{"formula": "rhombohedral CdFeC₂O₆", "sg": "No. 148", "case": "NM calculation", "xc": "WC", "remark": "doubtful: it includes the strain energy of another functional's geometry", "energy relative to the ferromagnetically initialized state [meV per Fe atom]": 845.0}
{"formula": "monoclinic Fe₃Au₈", "sg": "No. 12", "case": "NM calculation", "xc": "PBEsol", "energy relative to the ferromagnetically initialized state [meV per Fe atom]": 990.5}
{"formula": "Fe2Pt3Al", "sg": "Cmmm", "case": "no spin", "xc": "PBEsol", "remark": "doubtful", "energy relative to the ferromagnetically initialized state [meV per Fe atom]": 655.0}
{"formula": "CaFeSi2O6", "sg": "C2/c", "case": "no spin", "xc": "r²SCAN", "remark": "doubtful: the reference from which the result counts may be unsound", "energy relative to the ferromagnetically initialized state [meV per Fe atom]": 1162}